Computed values

formula & space group & case & theory & remark & result \\
\hline
HfAl & Cmcm & 0.2 at.% excess Al & r2SCAN + dilute-defect thermodynamics & this method missed its lab check on diffusion in compounds; a lower path may exist & Q_eff ∥ c (300 °C, Al antisite-vacancy pair, formation + migration) 3.92 eV; Q2V,eff (∥ c, 300 °C), E_f,2V + Em,2V 5.65 eV \\
Cu3Al & Pmmn & 0.2 at.% excess Cu, with the a axis shorter than b & PBEsol + dilute-defect thermodynamics & the same calculation in r2SCAN missed its lab check on diffusion in compounds; a lower path may exist & Arrhenius activation energy of Db for the Al antisite-vacancy pair at 300 °C, including defect formation and migration 2.66 eV; effective Ea of diffusion by the divacancy mechanism at 300 °C, b direction, sum of formation and migration energies 3.31 eV \\
AlCu & C2/m, No. 12 & 0.2 at.% excess Cu, cell with β = 125° & r2SCAN + dilute-defect thermodynamics & this method missed its lab check on diffusion in compounds; a lower path may exist & Ea = E_f + Em for diffusion along [100] mediated by Al antisite-vacancy pairs at 300 °C, effective value 2.98 eV; Ea = E_f + Em for diffusion along [100] mediated by Cu antisite-vacancy pairs at 300 °C, effective value 2.27 eV \\